Computed values

We ran HISS on a single O vacancy near where Al2O3 meets the In-terminated (001) face of InAs (1.1 Å into the amorphous Al2O3 from interface 2, the lower cation-terminated (001) face of InAs against Al2O3, at a site bonded to 2 Al + 1 In, Fermi level at the VBM of InAs, against O2 molecules) (remark: one site in one model; not converged with the cell's size; not checked against measurements) and found that its formation energy (charge +1) is 4.36 eV.